A C atom (in a molecule with no bond to the surface; bonded to 2 H and 2 C; one of 2 alike) of intact adsorbed BuNH2 on α-cristobalite SiO2(101) with 4.9 single silanols per nm² (coverage 0.61 per nm²) was studied in HSE06 ΔSCF on r2SCAN+rVV10 geometries (remark: not checked against measurements), where its core-level C 1s binding-energy shift (relative to C bonded to 2 H and 2 C in gaseous BuNH2, 1.52 and 1.52 Å from its heavy neighbours) equals -0.36 eV.
A C atom (bonded to 3 H and C; one of 2 alike) of intact adsorbed AlMe2(OiPr) on Mo(110) with half a monolayer of O adsorbed at three-fold hollows in a (2×1) pattern (coverage 0.89 per nm²) was studied in PBEsol ΔSCF on r2SCAN+rVV10 geometries (remark: not checked against measurements; at best metastable, as a reacted form is lower), where its core-level C 1s binding-energy shift (relative to C bonded to 3 H and C in gaseous AlMe2(OiPr), after adding the adsorbate-free surface's work function) equals -0.73 eV.
Within RPBE ΔSCF on r2SCAN+rVV10 geometries, a C atom (bonded to 2 H, and to 3 Ru of the surface) of intact adsorbed CH2 on uncovered (0001) face of ruthenium (coverage 0.99 per nm²) (remark: not checked against measurements) is found to have a C 1s binding energy shift relative to C bonded to 4 H in gas-phase CH₄, with the work function of the adsorbate-free surface added of -2.38 eV.
A C atom (bonded to H, 2 C and Co; one of 5 alike) of intact adsorbed CoCp2 on uncovered (111) face of iridium (coverage 0.98 per nm²) was studied in PBEsol ΔSCF on r2SCAN+rVV10 geometries (remark: not checked against measurements; partly dissociated, with a bond stretched by over 18%), where its C 1s binding energy shift relative to C bonded to 4 H in gas-phase CH₄, with the work function of the adsorbate-free surface added equals -1.06 eV.
Within PBEsol ΔSCF on r2SCAN+rVV10 geometries, a C atom (bonded to 3 H and O) of intact adsorbed MeOH on fluorinated m-HfO₂(001) with 7.6 bridging F/nm² (coverage 0.95 per nm²) (remark: not checked against measurements; one of several forms of this termination; the surface is metastable, as it has a lower form) is found to have a C 1s binding energy shift relative to C bonded to 3 H and O in gas-phase methanol of -0.13 eV.
Within PBEsol ΔSCF on r2SCAN+rVV10 geometries, a C atom (bonded to H, N and C; one of 2 alike) of intact adsorbed pyridine on am-Al₂O₃ with a surface F concentration of 7.2 at./nm² (coverage 0.90 per nm²) (remark: not checked against measurements; one small patch, and a learned potential made the glass; the surface is metastable, as it has a lower form) is found to have a core-level C 1s binding-energy shift (relative to C bonded to H, N and C in gaseous pyridine) of 1.28 eV.
Within HSE06 ΔSCF on r2SCAN+rVV10 geometries, a C atom (in C3H8N; bonded to 2 H, N and C) of the adsorbed product of the step Hf(NEtMe)4 → Hf(NEtMe)3* + NEtMe* on bare Si(100), with buckled dimers (p(2×2)) (coverage 0.85 per nm²) (remark: not checked against measurements; the product may have lower forms) is found to have a carbon 1s core-electron binding energy shift (ΔCEBE) from C bonded to 2 H, N and C in gaseous tetrakis(ethylmethylamino)hafnium of -0.46 eV.
Within PBEsol ΔSCF on HSE06 geometries, a C atom (bonded to 1 N at 1.56 Å and 3 Si at 1.93 to 1.95 Å; bonded to the added N; 1.3 Å into the 4H-SiC from the interface at the Si face (0001) of 4H-SiC) at a C dangling bond (backed by three C, a C on a Si site of the top layer) with N in place of the C (charge 0; 0.9 Å into the 4H-SiC from the interface at the Si face (0001) of 4H-SiC) in a stack of 4H-SiC with SiO₂ films on its polar faces (model 4) (remark: atoms' shifts narrowly missed their lab check; one small model of the interface) is found to have a ΔEB(C 1s) relative to the same atom in the defect-free system of 0.63 eV, a C 1s chemical shift due to initial-state effects, relative to the same atom in the defect-free system of 0.71 eV and a final-state (screening) contribution to the C 1s binding energy shift relative to the same atom in the defect-free structure of -0.08 eV.
Within r2SCAN ΔSCF on r2SCAN+rVV10 geometries, a C atom (in C3H5O2; bonded to 2 O and C) of reacted EtCOOH (split into C3H5O2 (on Ti) and H (on Ti)) on clean TiN(100) surface (coverage 0.86 per nm²) (remark: not checked against measurements; other products may be lower) is found to have a ΔBE (C 1s, adsorbate-free surface WF added) vs. C bonded to 2 O and C in EtCOOH gas of -4.66 eV, an initial-state part of the C 1s shift (relative to C bonded to 2 O and C in gaseous EtCOOH, after adding the adsorbate-free surface's work function) of -0.74 eV and a final-state (screening) part of the C 1s shift (relative to C bonded to 2 O and C in gaseous EtCOOH, after adding the adsorbate-free surface's work function) of -3.92 eV.
A C atom (in C11H24N3Zr; bonded to H, 2 C and Zr; one of 5 alike) of reacted ZrCp(NMe2)3 (turned into C11H24N3Zr (with H from the slab, on Ga and O)) on amorphous InGaZnO₄ with 6.9 OH groups/nm² (coverage 0.86 per nm²) was studied in PBEsol ΔSCF on r2SCAN+rVV10 geometries (remark: not checked against measurements; one small patch, and a learned potential made the glass; the surface is metastable, as it has a lower form; other products may be lower), where its core-level C 1s binding-energy shift (relative to C bonded to H, 2 C and Zr in gaseous ZrCp(NMe2)3) equals -0.08 eV.